Computed values

r2SCAN+rVV10 predicts that the reaction Si-C + H2O → Si-OH + H-C of one molecule with one Si-C bond in Si42C10O64 model of amorphous silicon oxycarbide containing 9 at.% carbon and no hydrogen (at one 1.98 Å bond picked for a low product, with the attacked Si bonded to 3 O and 1 C, and the leaving C to 4 Si at angles of 108°, 108° and 120° to the bond) (remark: the glass is a bond-switching model; the highest of 3 saddles; rough, as the saddle's unstable mode wasn't resolved; a higher saddle may lie on the way) has a zero-point vibrational energy (ZPVE) correction to the saddle-point energy relative to the free molecule and the gas-free glass of 0.13 eV. r2SCAN+rVV10 gives the reaction Si-N + NH3 → Si-NH2 + H-N of one molecule with one Si-N bond in amorphous SiOCN with 11% H (modelled as Si40O40N18C10H14) (at one 1.8 Å bond picked for a low transition state, with the attacked Si bonded to 1 O, 2 N and 1 C, and the leaving N to 3 Si at angles of 111° and 131° to the bond) (remark: the glass is a bond-switching model; rough, as the saddle's unstable mode wasn't resolved) a zero-point vibrational energy (ZPVE) correction to the saddle-point energy relative to the free molecule and the gas-free glass of 0.13 eV. r2SCAN+rVV10 gives the reaction Si-CH3 + H2 → Si-H + CH4 of one molecule with one Si-CH3 bond in amorphous carbon-doped silicon oxide (SiCOH) with a methyl/Si molar ratio of unity (represented by Si22C22O33H66) (at one 1.84 Å bond picked as typical, with the attacked Si bonded to 3 O and 1 C, and the leaving C to 3 H and 1 Si at angles of 110°, 111° and 113° to the bond) (remark: the glass is a bond-switching model; other bonds change too) a zero-point vibrational energy (ZPVE) correction to the saddle-point energy relative to the free molecule and the gas-free glass of 0.13 eV. r2SCAN+rVV10 gives the reaction C4H10O3P* + H2 → BuPO3H2 + H* at a full inhibitor layer of butylphosphonic acid (bound by BuPO3H2 + OH* → PC4H10O3* + H2O; 5.4 per nm²) on amorphous Al2O3 film surface with an areal OH density of 7.2/nm² (1.11 nm² cell) (remark: one patch of a glass that a learned potential made; the reference surface relaxed to a lower form; the slab has a lower form) a ΔZPE‡ relative to the separated reactants of 0.10 eV. r2SCAN+rVV10 predicts that the etch step (*O)3Sn(OH) + HF(g) + H2O(g) → (*O)3SnF + H2O(g) + H2O(g) (HF replacing OH, with H2O as the proton's relay; Sn in place of the reacting Si atom) on low-cristobalite SiO2(101) carrying 4.9 single silanol (≡Si–OH) sites per nm² (1.63 nm² cell) (remark: the saddle covers only a later part of the step) has a ΔZPE (separated reactants → TS) of 0.21 eV. r2SCAN+rVV10 gives the reaction O-H* + SiCl4 → O-SiCl3* + HCl (first ligand exchange) on hydroxylated anatase TiO2(001), with 4.7 terminal OH per nm² (1.28 nm² cell) (remark: the saddle covers only part of the step) a ZPE(TS) − ZPE(separated reactants) of 0.04 eV. r2SCAN+rVV10 gives the reaction Si-O + HCl → Si-Cl + H-O of one molecule with one Si-O bond in organosilicate glass (SiCOH) with two methyl groups to three Si (modelled as Si27C18O45H54) (at one 1.62 Å bond picked as typical, with the attacked Si bonded to 4 O, and the leaving O to 2 Si at an angle of 139° to the bond) (remark: the glass is a bond-switching model; rough, as the saddle's unstable mode wasn't resolved) a zero-point vibrational energy (ZPVE) correction to the saddle-point energy relative to the free molecule and the gas-free glass of 0.10 eV. r2SCAN+rVV10 gives the reaction Hf-O + H2O → Hf-OH + H-O of one molecule with one Hf-O bond in glassy Hf2Si2O5N2 (at one 1.89 Å bond picked as typical, with the attacked Hf bonded to 3 O and 2 N, and the leaving O to 1 Si and 1 Hf at an angle of 157° to the bond) (remark: a learned potential made the glass; the attacked bond doesn't fully break) a zero-point vibrational energy (ZPVE) correction to the saddle-point energy relative to the free molecule and the gas-free glass of 0.08 eV and a zero-point energy correction to the reaction energy (relative to the free gas and the empty glass) of 0.09 eV. r2SCAN+rVV10 predicts that the ligand transfer F* + Al(C2H5)3 → C2H5* + AlF(C2H5)2, which hands C2H5 to a top Zn atom (originally bonded to 4 F and 1 O) on fluorinated ZnO(10-10) in the wurtzite structure, 11.9×10¹⁴ F/cm² (1.34 nm² cell) (remark: the surface is metastable, as it has a lower form) has a ΔZPE of the transition state relative to the separated reactants of 0.01 eV and a zero-point energy correction to the reaction energy, from separated reactants to separated products of -0.01 eV. r2SCAN+rVV10 predicts that the reaction Y-O + H2O → Y-OH + H-O of one molecule with one Y-O bond in glassy Y2Si2O7 (at one 2.32 Å bond picked for a low transition state, with the attacked Y bonded to 8 O, and the leaving O to 1 Si and 2 Y at angles of 100° and 163° to the bond) (remark: a learned potential made the glass; other bonds change too; the attacked bond doesn't fully break) has a zero-point vibrational energy (ZPVE) correction to the saddle-point energy relative to the free molecule and the gas-free glass of 0.02 eV and a zero-point energy correction to the reaction energy (relative to the free gas and the empty glass) of 0.11 eV. r2SCAN+rVV10 gives the reaction Si-N + HF → Si-F + H-N of one molecule with one Si-N bond in a-SiCN:H with 21 at.% H (modeled as Si46N32C26H28) (at one 1.79 Å bond picked for a low product, with the attacked Si bonded to 1 H and 3 N, and the leaving N to 3 Si at angles of 89° and 120° to the bond) (remark: the glass is a bond-switching model; this glass's gap and easiest reactions may be those of defects; the highest of 2 saddles) a zero-point vibrational energy (ZPVE) correction to the saddle-point energy relative to the free molecule and the gas-free glass of 0.04 eV. r2SCAN+rVV10 predicts that the reaction Si-O + NH3 → Si-NH2 + H-O of one molecule with one Si-O bond in glassy MgSiO3 (at one 1.56 Å bond picked for a low transition state and for a low product, with the attacked Si bonded to 4 O, and the leaving O to 1 Si and 1 Mg at an angle of 135° to the bond) (remark: a learned potential made the glass; other bonds change too; the attacked bond doesn't fully break; a higher saddle may lie on the way) has a zero-point vibrational energy (ZPVE) correction to the saddle-point energy relative to the free molecule and the gas-free glass of 0.06 eV. r2SCAN+rVV10 predicts that the reaction P-O + H2O → P-OH + H-O of one molecule with one P-O bond in BPSG oxide with atomic ratios B/Si = 3/14 and P/Si = 2/14 (simulation cell Si28B6P4O75) (at one 1.58 Å bond picked for a low product, with the attacked P bonded to 4 O, and the leaving O to 1 P and 1 Si at an angle of 122° to the bond) (remark: the glass is a bond-switching model; other bonds change too) has a zero-point vibrational energy (ZPVE) correction to the saddle-point energy relative to the free molecule and the gas-free glass of 0.01 eV and a zero-point energy correction to the reaction energy (relative to the free gas and the empty glass) of 0.12 eV. r2SCAN+rVV10 predicts that the reaction Ta-O + H2 → Ta-H + H-O of one molecule with one Ta-O bond in amorphous Ta2O5 (at one 1.92 Å bond picked for a low transition state, with the attacked Ta bonded to 5 O, and the leaving O to 2 Ta at an angle of 132° to the bond) (remark: a learned potential made the glass; reducing the cations instead may be far more favourable; the attacked bond doesn't fully break) has a zero-point vibrational energy (ZPVE) correction to the saddle-point energy relative to the free molecule and the gas-free glass of 0.14 eV and a zero-point energy correction to the reaction energy (relative to the free gas and the empty glass) of 0.23 eV. r2SCAN+rVV10 gives the reaction Mg-O + H2O → Mg-OH + H-O of one molecule with one Mg-O bond in glassy MgAl2O4 (at one 2.05 Å bond picked as typical, with the attacked Mg bonded to 5 O, and the leaving O to 3 Al and 1 Mg at angles of 96°, 111° and 114° to the bond) (remark: a learned potential made the glass; other bonds change too; rough, as the saddle's unstable mode wasn't resolved; the attacked bond doesn't fully break) a zero-point vibrational energy (ZPVE) correction to the saddle-point energy relative to the free molecule and the gas-free glass of 0.04 eV. r2SCAN+rVV10 predicts that the reaction AsH3(g) → AsH2* + H* (dissociative adsorption) at the two atoms of one dimer (bare Si and bare Si) on clean Si(001)-2×1, with one Sn atom just under the site (2.36 nm² cell) has a ZPE(TS) − ZPE(separated reactants) of -0.01 eV and a zero-point energy correction to the reaction energy from the separated reactants to the product of 0.07 eV. r2SCAN+rVV10 gives the reaction O-H* + Ir(acac)3 → O-Ir(acac)2* + Hacac (first ligand exchange) on hydroxylated m-HfO2(-111), OH_t = 2.3 nm⁻² and OH_br = 2.3 nm⁻² (t = terminal, br = bridging) (1.31 nm² cell) (remark: a structure isn't fully relaxed; crowded by its periodic images) a ZPE(TS) − ZPE(separated reactants) of -0.02 eV. r2SCAN+rVV10 predicts that the reaction Si-OH + HCl → Si-Cl + H2O of one molecule with one Si-OH bond in amorphous SiO2 with one OH group to six Si (modelled as Si36O75H6) (at one 1.61 Å bond picked for a low transition state, with the attacked Si bonded to 4 O, and the leaving O to 1 H and 1 Si at an angle of 125° to the bond) (remark: the glass is a bond-switching model; the highest of 2 saddles) has a zero-point vibrational energy (ZPVE) correction to the saddle-point energy relative to the free molecule and the gas-free glass of 0.12 eV. r2SCAN+rVV10 predicts that the reaction Si-O + HCl → Si-Cl + H-O of one molecule with one Si-O bond in organosilicate glass (SiCOH) with CH2 as a quarter of its bridges (modelled as Si32C16O48H32) (at one 1.63 Å bond picked as typical, with the attacked Si bonded to 3 O and 1 C, and the leaving O to 2 Si at an angle of 140° to the bond) (remark: the glass is a bond-switching model; the attacked bond doesn't fully break) has a zero-point vibrational energy (ZPVE) correction to the saddle-point energy relative to the free molecule and the gas-free glass of 0.11 eV and a zero-point energy correction to the reaction energy (relative to the free gas and the empty glass) of 0.14 eV. r2SCAN+rVV10 predicts that the reaction PH3(g) → PH2* + H* (dissociative adsorption; PH2 goes to the Ga atom and H to the Ge atom) at the two atoms of one dimer (bare Ge and bare Ga) on 2×1 reconstruction of the clean Ge(001) surface (2.56 nm² cell) has a ZPE(TS) − ZPE(separated reactants) of -0.06 eV and a zero-point energy correction to the reaction energy from the separated reactants to the product of 0.02 eV. r2SCAN+rVV10 predicts that the reaction Si-N + HF → Si-F + H-N of one molecule with one Si-N bond in amorphous SiBCN with 8% H (modelled as Si28B24N54C8H10) (at one 1.86 Å bond picked for a low transition state, with the attacked Si bonded to 3 N and 1 C, and the leaving N to 3 Si at angles of 107° and 119° to the bond) (remark: the glass is a bond-switching model; this glass's gap and easiest reactions may be those of defects; the attacked bond doesn't fully break) has a zero-point vibrational energy (ZPVE) correction to the saddle-point energy relative to the free molecule and the gas-free glass of -0.02 eV and a zero-point energy correction to the reaction energy (relative to the free gas and the empty glass) of 0.13 eV. r2SCAN+rVV10 predicts that the reaction Si-O + HF → Si-F + H-O of one molecule with one Si-O bond in glassy Al2SiO5 (at one 1.63 Å bond picked as typical, with the attacked Si bonded to 4 O, and the leaving O to 2 Si at an angle of 170° to the bond) (remark: a learned potential made the glass; other bonds change too; the highest of 2 saddles; rough, as the saddle's unstable mode wasn't resolved) has a zero-point vibrational energy (ZPVE) correction to the saddle-point energy relative to the free molecule and the gas-free glass of 0.09 eV. r2SCAN+rVV10 predicts that the etch step (*Ge)2(*SiCl)SiCl + Cl(g) → (*Ge)2SiCl2 + *SiCl• (Cl• breaking the Si-Si dimer bond; Ge in place of two of the site's Si neighbours) on Si(100)-(2×1), with one Cl on each dimer atom (1.18 nm² cell) (remark: its electronic state is in doubt; other bonds change too; the etchant has already bound at the start; the saddle may be that of another motion; without the halogen atom's spin-orbit coupling) has a ΔZPE of the transition state relative to the separated reactants of 0.01 eV. r2SCAN+rVV10 gives the reaction Si-O + HF → Si-F + H-O of one molecule with one Si-O bond in borosilicate glass with four B to 15 Si (modelled as Si30B8O72) (at one 1.63 Å bond picked as typical, with the attacked Si bonded to 4 O, and the leaving O to 2 Si at an angle of 124° to the bond) (remark: the glass is a bond-switching model; the highest of 2 saddles) a zero-point vibrational energy (ZPVE) correction to the saddle-point energy relative to the free molecule and the gas-free glass of 0.01 eV.